Calculated properties

ZnAu<sub>3</sub>GaSe<sub>4</sub> (#4) by r²SCAN+rVV10 => formation energy -0.3 eV per atom
MgBeH<sub>4</sub> (#88) by r2SCAN => calculated band gap 4.2 eV
Cr<sub>5</sub>B<sub>3</sub> (#140), (001) surface plane, nonmagnetic calculation by r2SCAN => work function 4.8 eV; vs experiment: Cr5B3 (I4/mcm): work function = 2.72 eV (thermionic emission)
CdMn<sub>2</sub>UO<sub>6</sub> (#146), temperature: 300 by Boltzmann equation in the hybrid HSE06 => mean width of the phonons, as a share of their frequency, at 300 K by the Boltzmann equation in HSE06 5.02 %, share of the lattice thermal conductivity that is tunnelling between modes at 300 K by the Boltzmann equation in HSE06 21.47 %
Co<sub>3</sub>WN<sub>5</sub> (#156) by r2SCAN => magnetic moment 0.0 μB per atom
Sn<sub>3</sub>Se<sub>7</sub> (#1) by r²SCAN+rVV10 => formation energy -0.4 eV per atom
DyMnCo4 (P63mc) by r2SCAN (remark: 4f moments left out) => largest atomic moment 3.94 μB, magnetisation 1.45 T, size of the spin polarisation at Fermi level 68 %, lead of parallel spins over the best other order 113 meV per magnetic atom
FeScTaO<sub>5</sub> (#129) by r²SCAN+U => magnetic moment 0.0 μB per atom
manganese disilicide (#70) by r²SCAN+rVV10 => magnetic moment 0.0 μB per atom
Nb<sub>4</sub>Fe<sub>3</sub>CoSb<sub>4</sub> (#215) by r2SCAN => bulk modulus 176 GPa
SrZnS2 (P63mc) by r2SCAN => formation energy -1.5 eV per atom
MgZnGa2O5 (P1), no spin by r²SCAN+U => volume 11 Å³ per atom
astatine (#63), nonmagnetic calculation by r²SCAN+rVV10 => calculated least direct gap 1.19 eV
Zn<sub>2</sub>CoF<sub>6</sub> (#136) by r²SCAN+U+rVV10 => formation energy -2.5 eV per atom
Ti<sub>2</sub>BS (#194) by PBEsol => volume 13 Å³ per atom
ScAlNb<sub>2</sub>Te<sub>6</sub> (#164) by r²SCAN+rVV10 => magnetic moment 0.0 μB per atom
BaAgZnO<sub>3</sub> (#14) by r2SCAN => formation energy -1.5 eV per atom
MgIn<sub>2</sub>SnP<sub>4</sub> (#121) by r²SCAN+rVV10 => density 4.10 g/cm³, energy above competing phases 0 meV/atom, cohesive energy 3.47 eV/atom
Hf<sub>3</sub>MoN<sub>6</sub> (#146) by r2SCAN => formation energy -1.3 eV per atom
Na<sub>2</sub>FePdF<sub>7</sub> (#74) by r²SCAN+U => formation energy -2.4 eV per atom
MnMoN2 (R3m) by r2SCAN => shear modulus 127 GPa, Young's modulus 327 GPa
InGe<sub>3</sub>N<sub>3</sub> (#176) by r2SCAN => calculated band gap 0.0 eV
I-copper tungsten sulfide by the RPA on the rivals' mixture (on r²SCAN's orbitals) => energy above the rivals' mixture by the RPA 55 meV per atom
Ca<sub>2</sub>ZrO<sub>3</sub> (#194) by r²SCAN+rVV10 => magnetic moment 0.0 μB per atom
germanium(IV) bromide (#2), nonmagnetic calculation by r²SCAN+rVV10 => formation energy -0.7 eV per atom
Sr<sub>2</sub>RhCu<sub>2</sub> (#71) by r2SCAN => density 6.10 g/cm³, energy above competing phases 47 meV/atom, cohesive energy 3.50 eV/atom, states at Fermi level 0.42 per eV per atom
La<sub>5</sub>RuTl<sub>2</sub> (#55) by r2SCAN => shear modulus 15 GPa, Young's modulus 40 GPa
Ba<sub>3</sub>Ni<sub>2</sub>O<sub>5</sub> (#17) by r²SCAN+U => volume 18 Å³ per atom
Sr<sub>3</sub>Al<sub>2</sub>P<sub>4</sub> (#15) by HSE06 => calculated least direct gap 1.97 eV
SnMoO5 (P-1) by r²SCAN+rVV10 => magnetic moment 0.0 μB per atom
V<sub>3</sub>Te<sub>2</sub>Se (#59) by r²SCAN+rVV10 => volume 24 Å³ per atom
LaBi<sub>3</sub>O<sub>6</sub> (#206) by r²SCAN+rVV10 => formation energy -1.9 eV per atom